DFT results

Within rev-vdW-DF2, Ag2TiWS6 (R3) is found to have an average electron effective mass of 0.60 m₀.
Within rev-vdW-DF2, YSc₂Ga₂N₅ (#71) (remark: doubtful: it includes the strain energy of another functional's geometry) is found to have a ΔH_f of -1.2 eV atom⁻¹.
In experiments on Pb0.8Sn0.2Te (alloy, Fm-3m), the band gap is 0.21 eV (300 K, p-type, near-surface region, from extrapolation of capacitance curve, electrolyte capacitance-voltage). Pb4SnTe5 (C2/m) (+1% biaxial strain in the (100) plane, other dimensions held) was studied in PW91, where its calculated direct band gap equals 0.610 eV.
Within DFT (LDA), BePbSeS (Pmm2) (on the lattice of BeCdSeS) is found to have a calculated energy gap of 0.0 eV.